formula & case & theory & remark & result \\
\hline
OH-terminated α-cristobalite SiO2(101), 4.9 single SiOH/nm² & reaction O-AlCl2* + H → O-AlCl* + HCl (ligand's removal by a hydrogen atom; following O-H* + AlCl3 → O-AlCl2* + HCl; the grafted Al is bonded to one O and one OH of the surface), 1.63 nm² supercell & rev-vdW-DF2//r²SCAN+rVV10 & not checked against measurements & transition-state energy relative to the adsorbed state 0.71 eV; saddle-point energy relative to the separated reactants 0.62 eV; reverse activation energy from the adsorbed products 0.34 eV; max(Ej − Ei) over all states i and later states j of the reaction path, including the desorbed state 0.73 eV \\
otherwise clean Si(001)-2×1 & reaction SiHCl* → Si* + HCl(g) (elimination from an adsorbed fragment; the group's Cl leaves with one of its own H atoms) bridging neighbouring atoms of two dimers in one row (Si and Si), 2.36 nm² cell & r²SCAN+rVV10 & not checked against measurements; a state with two lone dangling bonds may have a lower, spin-polarized form; the products lie above the transition state; the saddle covers only part of the step & activation energy 1.06 eV; max(Ej − Ei) over all states i and later states j of the reaction path, including the desorbed state 2.22 eV \\